Calculated properties

Calculations on a neutral Ge monovacancy (VGe) (site 6 of 6) in CGe6Si (P1) (relative to the pure elements, supercell of 32 atoms) with PET-OMat-S (machine-learned potential) yield a formation energy E_f of 0.98 eV.
With DFT-HSE06, we obtain for a neutral Zr vacancy in a sheet of ZrSHBr (48-atom cell, from the pure elements) (remark: doubtful: it includes the strain energy of another functional's geometry) a formation energy E_f of 5.81 eV.
Calculations on a neutral O interstitial in Sr3Zn11 (C2/m) (28-atom cell, Sr-rich) with DFT-PBEsol yield a formation energy E_f of -3.25 eV.
Calculations on a neutral Sr monovacancy (VSr) in Ge2PdRhSr (I-4m2) (relative to the pure elements, supercell of 25 atoms) with r2SCAN+rVV10 yield a formation energy E_f of 3.56 eV.
With vdW-DF-C09, we obtain for a neutral O vacancy (next to 4 Cd) in CdZnO2 (P-4m2) (32-atom cell, from the pure elements) a formation energy E_f of 2.54 eV.
With SevenNet-0 (machine-learned potential), we obtain for a neutral Al monovacancy (VAl) in AlK3O3 (C2/m) (relative to the pure elements, supercell of 28 atoms) a formation energy E_f of 10.57 eV.
With DFT-PBEsol, we obtain for a neutral Pt monovacancy (VPt) (site 4 of 4) in Al2PdPt8 (P-1) (relative to the pure elements, supercell of 33 atoms) a formation energy E_f of 1.48 eV.
Calculations on a neutral B monovacancy (VB) in AlBNP (R3m) (relative to the pure elements, supercell of 64 atoms) with rVV10 yield a formation energy E_f of 3.15 eV.
Calculations on a neutral Ta monovacancy (VTa) (site 3 of 3) in Al2C4Ta5W (P-3m1) (relative to the pure elements, supercell of 48 atoms) with DFT-PBEsol yield a formation energy E_f of 5.08 eV.
With PET-OMat-S (machine-learned potential), we obtain for a neutral Te-on-Se antisite (site 4 of 6) in Hf4SSe6Te (Cm) (36-atom cell, from the pure elements) (remark: doubtful: it includes the strain energy of another functional's geometry) a formation energy E_f of 0.87 eV.
With DFT-r2SCAN, we obtain for a neutral Sn antisite on the Ir site (SnIr) in Ir2NiSc3Sn3 (P31m) (relative to the pure elements, supercell of 27 atoms) (remark: doubtful) a formation energy E_f of 2.12 eV.
With DFT-PBEsol, we obtain for a neutral Rh-on-Ga antisite (next to 3 Pd, 2 Rh and 6 Ti) in Ti2RhPdGa2 (P-6m2) (36-atom cell, from the pure elements) a formation energy E_f of 0.43 eV.
Calculations on a neutral Hf vacancy (4-fold site) in Hf5Pt3 (I4/mcm) (32-atom cell, Hf-rich) with PET-OMat-S (machine-learned potential) yield a formation energy E_f of 1.44 eV.
With DFT-PBEsol, we obtain for a neutral Sr monovacancy (VSr) (site 2 of 3) in OSn2Sr6 (P21/c) (relative to the pure elements, supercell of 36 atoms) (remark: doubtful) a formation energy E_f of 0.72 eV.
With PET-MAD-S 1.6 (machine-learned potential), we obtain for a neutral In vacancy in Sr5Ag2In (Fmmm) (32-atom cell, from the pure elements) a formation energy E_f of 1.83 eV.
With DFT-PBEsol, we obtain for a neutral Cd vacancy (site 2 of 3) in Cd3HgSe3Te (P3m1) (32-atom cell, from the pure elements) (remark: doubtful) a formation energy E_f of 2.57 eV.
Calculations on a neutral Sc antisite on the Au site (ScAu) in AuGa3Sc2 (P3m1) (relative to the pure elements, supercell of 36 atoms) with DFT-PBEsol yield a formation energy E_f of 2.24 eV.
Calculations on a neutral Au antisite on the Ru site (AuRu) in AuNb6Ru (Pm-3) (relative to the pure elements, supercell of 32 atoms) with PET-OMat-S (machine-learned potential) yield a formation energy E_f of 0.10 eV.
With DFT-r2SCAN, we obtain for neutral N in an interstitial position (N_i) in AgSe3Sn2Te (R-3m) (relative to the pure elements, supercell of 28 atoms) a formation energy E_f of 1.61 eV.
With r2SCAN+SOC, we obtain for neutral H in an interstitial position (H_i) in AlCuPtTi (F-43m) (relative to the pure elements, supercell of 32 atoms) (remark: doubtful: it includes the strain energy of another functional's geometry) a formation energy E_f of 0.65 eV.
Calculations on a neutral Fe monovacancy (VFe) (next to 4 Fe and 4 Si) in Fe3Si (P4/mmm) (32-atom supercell, Fe-rich conditions) with optPBE-vdW (remark: doubtful: it includes the strain energy of another functional's geometry) yield a formation energy E_f of 0.77 eV.
Calculations on a neutral Ta-on-La antisite in LaTa3O9 (Pnma) (52-atom cell, from the pure elements) with r2SCAN+rVV10 (remark: doubtful: it includes the strain energy of another functional's geometry) yield a formation energy E_f of 6.78 eV.
With DFT-r2SCAN, we obtain for a neutral Mg antisite on the Sc site (MgSc) in Mg2NSc6 (Fm-3m) (relative to the pure elements, supercell of 36 atoms) a formation energy E_f of 0.50 eV.
With DFT-r2SCAN, we obtain for a neutral Sn vacancy (site 1 of 2) in HfZrSn2S8 (I-4m2) (24-atom cell, from the pure elements) a formation energy E_f of 3.82 eV.
With SevenNet-0 (machine-learned potential), we obtain for a neutral Cs monovacancy (VCs) (10-fold site) in Cl5Cs3Mn (I4/mcm) (relative to the pure elements, supercell of 36 atoms) a formation energy E_f of 3.14 eV.
Calculations on a neutral native C interstitial (C_i) in C3Si2Ti (Cm) (relative to the pure elements, supercell of 48 atoms) with DFT-HSE06 yield a formation energy E_f of 1.83 eV.
Calculations on a neutral Cu vacancy (site 2 of 2) in Cu3Si (Pmmn) (32-atom cell, Si-rich) with DFT-r2SCAN yield a formation energy E_f of 0.60 eV.
Calculations on a neutral Cd monovacancy (VCd) in CdCsF5K2 (Immm) (relative to the pure elements, supercell of 36 atoms) with DFT-HSE06 (remark: doubtful: it includes the strain energy of another functional's geometry) yield a formation energy E_f of 9.29 eV.
Calculations on neutral O in an interstitial position (O_i) in C5TaTi5 (P-1) (relative to the pure elements, supercell of 33 atoms) with MACE-MPA-0 (machine-learned potential) yield a formation energy E_f of -4.73 eV.
With DFT-PBEsol, we obtain for a neutral Nb monovacancy (VNb) in Dion–Jacobson BiCsNb2O7 (relative to the pure elements, supercell of 44 atoms) (remark: doubtful) a formation energy E_f of 12.31 eV.
Calculations on a neutral V-on-Ge antisite in V2Mn4GeSi (P4/mmm) (32-atom cell, from the pure elements) with GAM (remark: doubtful: it includes the strain energy of another functional's geometry) yield a formation energy E_f of 0.65 eV.
Calculations on a neutral N vacancy (next to 3 Hf, 1 N and 3 V) in HfNb2VN4 (P3m1) (32-atom cell, from the pure elements) with DFT-PBEsol yield a formation energy E_f of 2.76 eV.